Computed values

- Sc3Mn2CuPb3 (space group Amm2): DFT-PBEsol average distance from Mn to its 12 nearest neighbors 3.022 Å
- Mn<sub>7</sub>FePd<sub>6</sub>Ni<sub>2</sub> (space group #5): DFT-PBEsol (remark: not the ground state) average distance from Mn to its 12 nearest neighbors 2.696 Å, average distance from Fe to its 12 nearest neighbors 2.685 Å
- MnFeCo<sub>4</sub>Pd<sub>2</sub>Ni<sub>8</sub> (space group #69): DFT-PBEsol average distance from Mn to its 12 nearest neighbors 2.482 Å
- FeMn4CoPt4 (space group Amm2): DFT-PBEsol average distance from Mn to its 12 nearest neighbors 2.672 Å
- Mn<sub>2</sub>Au<sub>4</sub>Pd<sub>3</sub> (space group #12): DFT-r2SCAN (remark: not the ground state) average distance from Mn to its 12 nearest neighbors 2.831 Å